Within r2SCAN meta-GGA, a neutral Sb vacancy (site 2 of 3) in ordered Ga0.25Al0.75As0.625Sb0.375 [Cm] (48-atom supercell) (remark: doubtful) is found to have a net spin moment of the cell of 0.307 μB and a largest spin moment on one atom of 0.033 μB.
A neutral Ca vacancy in CaAg2 [Imma] (24-atom supercell, Ag-rich conditions) was studied in HSE06 hybrid DFT (remark: doubtful: it includes the strain energy of another functional's geometry), where its formation energy equals 1.50 eV.
Within HSE06 hybrid DFT, Cd5HgTe6 [C2] is found to have a computed smallest direct gap of 1.212 eV.
Na substituting for Ti in alpha-TiAu (sublattice concentration 1/16) was studied in HSE06 hybrid DFT, where its substitution energy equals 3.01 eV.